According to HSE06, a nearest-neighbor Si_{Ga}–v_{Ga} pair in GaP (gallium monophosphide) (most favourable atomic arrangement for each defect charge) (remark: the spin is unsure; not checked against measurements) has a V_rel (q = 0) of -12.7 Å^3, a min. slope of formation energy vs. (001) biaxial tensile strain across orientational variants of the defect, charge 0 of 39 meV/%, a maximum dE_f/dε over defect orientations for biaxial tensile strain in the (001) plane, charge state 0 of 100 meV/%, a strain derivative of the defect formation energy for uniaxial stress along [110] (tensile strain positive), charge state 0, minimum over defect orientations of -11 meV/% and a strain derivative of the defect formation energy for uniaxial stress along [110] (tensile strain positive), charge state 0, maximum over defect orientations of 60 meV/%.
At the DD-r²SCAN level, a nearest-neighbor As_{Si}–v_{Si} pair in 4H-carborundum (P63mc) (most favourable atomic arrangement for each defect charge) (remark: not checked against measurements) shows a relaxation volume in charge state -2 with the Fermi level at the valence band maximum of 5.9 Å^3, a relaxation volume at charge -2, Fermi level at the bottom of the conduction band of 4.9 Å^3, a linear strain dependence of the formation energy under in-plane biaxial tension on (001), defect charge -2, Fermi level pinned at the valence band edge of -81 meV/%, a strain sensitivity of the defect formation energy under [100] uniaxial tensile stress, signed minimum over orientations (q = -2, Fermi level at VBM) of -62 meV/% and a maximum strain derivative of the defect formation energy over orientations, uniaxial tension along [100], charge state -2, Fermi level at the VBM of -15 meV/%.
At the HSE06 level, a nearest-neighbor Zr_{Y}–O_{i} pair in bixbyite yttrium(III) oxide (most favourable atomic arrangement for each defect charge) (remark: not checked against measurements) shows a relaxation volume in charge state +1 with the Fermi level at the valence band maximum of 0.6 Å^3, a relaxation volume at charge +1, Fermi level at the bottom of the conduction band of 5.2 Å^3, a minimum dE_f/dε over defect orientations for biaxial tensile strain in the (001) plane, q = +1, EF at the VBM of -47 meV/%, an upper bound over defect orientations of the formation energy change per unit tensile biaxial strain in the (001) plane, charge +1, Fermi level at VBM of 29 meV/%, a strain sensitivity of the defect formation energy under [110] uniaxial tensile stress, signed minimum over orientations (q = +1, Fermi level at VBM) of -63 meV/% and a maximum strain derivative of the defect formation energy over orientations, uniaxial tension along [110], charge state +1, Fermi level at the VBM of 42 meV/%.
At the HSE06 level, a nearest-neighbor Mg_{Zr}–Sc_{Zr} pair in monoclinic zirconium oxide (P21/c) (most favourable atomic arrangement for each defect charge) (remark: not checked against measurements) shows a relaxation volume in charge state -1 with the Fermi level at the valence band maximum of -1.9 Å^3, a relaxation volume at charge -1, Fermi level at the bottom of the conduction band of -1.3 Å^3, a linear strain dependence of the formation energy under in-plane biaxial tension on (001), defect charge -1, Fermi level pinned at the valence band edge of -8 meV/% and a strain coefficient of the formation energy for uniaxial stress along [100], tension positive, charge state q = -1, EF = VBM of -55 meV/%.